Computed values

Within HSE06-D3(BJ)//r2SCAN+rVV10, the etch step (*C)3SiH + Br(g) → (*C)3Si• + HBr(g) (Br• taking H) on hydrogen-terminated 4H-SiC(0001) with one Si-H bond per top-layer Si atom (computational cell spanning 0.98 nm² in the surface plane) (remark: on the hexagonally stacked one of this polytype's two terraces) is found to have a calculated Eg of the thin slab before reaction, surface states included of 3.44 eV, a vacuum-aligned HOMO level of the starting slab of -6.51 eV, a slab conduction band minimum (CBM) including surface states, relative to vacuum, before reaction of -3.07 eV, a calculated post-step slab gap (thin slab, incl. surface states, free of gaseous products) of 2.21 eV, a highest occupied orbital energy ε_HOMO of the slab relative to E_vac (post-step, any volatile product removed) of -5.64 eV and a lowest unoccupied eigenvalue of the reacted slab, referenced to the vacuum level, with no gas-phase products present of -3.43 eV.
An O atom (neighbours Ga at 1.85 Å (which has 4 O), Ga at 1.86 Å (4 O), Zn at 2.00 Å (4 O); 2.83 Å from the defect) at an O vacancy (charge +2; the missing O was bonded to 1 In and 2 Ga; nearest metals In at 2.1 Å, Ga at 2.6 Å, Ga at 2.7 Å, Ga at 2.8 Å and Zn at 3.0 Å) in am-InGaZnO₄ was studied in HSE06 ΔSCF on r2SCAN geometries (remark: not checked against measurements; a learned potential made the glass; includes a lasting rearrangement of the glass; without the cell's charged background, about 0.2 eV higher per unit of positive charge), where its oxygen 1s core-level binding energy minus its mean value in the film without defects equals 0.45 eV.
Within DFT (r2SCAN), a Ti vacancy in a stack of monoclinic HfO2(010) between TiN(001) electrodes with 3.7 more O per nm² (4.2 Å inside the electrode from interface 1, at a site bonded to 6 N, 9.4×10¹³ per cm²) (remark: one site in one model; not checked against measurements) is found to have a formation energy at the electrode's Fermi level (against hcp Ti) of 2.98 eV.
Within hybrid DFT (HSE06), B on Si's site next to a vacancy of O in alpha-quartz SiO2 [P3221] (net spin 1 μB at charge 0 and 0 μB at charge -1) (remark: the pair isn't bound at some charges) is found to have an ε(0/1-) − Ev of 5.24 eV and an Ec − ε(0/1-) of 2.59 eV.
the gas-phase reaction MoO2Br2 + Si(OCH3)(OSiH3)3 → MoO(OSi(OSiH3)3)(CH3O)Br2 (second reactant: a molecular model of a methoxy group; surface modeled: silica) was studied in transition-state theory with Eckart tunneling on PW6B95-D3(BJ)//ωB97X-D3(BJ) (remark: not checked against measurements; part of the path wasn't followed, so the barrier may be higher), where its log₁₀ of the second-order rate constant (cm³ molecule⁻¹ s⁻¹) in the infinite-pressure limit at 100 °C equals -22.6, its log₁₀ of the second-order rate constant (cm³ molecule⁻¹ s⁻¹) in the infinite-pressure limit at 200 °C equals -21.6, its log₁₀ of the second-order rate constant (cm³ molecule⁻¹ s⁻¹) in the infinite-pressure limit at 300 °C equals -20.9 and its log₁₀ of the second-order rate constant (cm³ molecule⁻¹ s⁻¹) in the infinite-pressure limit at 400 °C equals -20.4.
The reaction [C4H9O3P]H* + Hf(NMe2)4 → [C4H9O3P]Hf(NMe2)3* + HNMe2 (Hf(NMe2)4 = tetrakis(dimethylamido)hafnium) at a full inhibitor layer of butylphosphonic acid (bound by BuPO3H2 + OH* → PC4H10O3* + H2O; 5.6 per nm²) on Cu2O(100) with 5.6 bridging OH per nm² (a model of copper's native oxide) (1.43 nm² cell, gas at 10 Pa) was studied in transition-state theory on r2SCAN+rVV10 (remark: not checked against measurements; from a constrained structure, not a true saddle; the final products' energy is unknown; with estimated vibrations), where its log10 of the net rate per site in s⁻¹ at 150 °C, ignoring competing reactions equals -62.0, its log10 of the net rate per site in s⁻¹ at 250 °C, ignoring competing reactions equals -51.2 and its log10 of the net rate per site in s⁻¹ at 350 °C, ignoring competing reactions equals -43.8.
Within r2SCAN ΔSCF, a Zn atom (neighbours O at 1.92, 1.99 and 2.07 Å; H at 1.61 Å; nearest metal Zn at 2.74 Å; 1.61 Å from the defect) at interstitial H (charge -1; as H on metal; nearest metals Zn at 1.6 Å, Zn at 1.7 Å, In at 3.0 Å, Zn at 3.3 Å and In at 3.4 Å) in amorphous In-Zn oxide (In:Zn = 2:1) (remark: not checked against measurements; a learned potential made the glass; usually not the lowest form at this charge; without the cell's charged background, about 0.2 eV higher per unit of positive charge) is found to have a zinc 2p core-level binding energy minus its mean value in the film without defects of 0.07 eV.
Within binary-encounter-Bethe (BEB) theory on Hartree-Fock orbitals with an ωB97M-V threshold, gaseous AlCpH (name: (cyclopentadienyl)hydridoaluminium) (remark: not checked against measurements) is found to have an electron-impact ionization rate constant (Maxwellian EEDF, Te = 2 eV) of 1.5e-15 m³/s, an electron-impact ionization rate constant (Maxwellian EEDF, Te = 3 eV) of 7.1e-15 m³/s, an electron-impact ionization rate constant (Maxwellian EEDF, Te = 5 eV) of 3.1e-14 m³/s and an electron-impact ionization rate constant (Maxwellian EEDF, Te = 10 eV) of 1.2e-13 m³/s.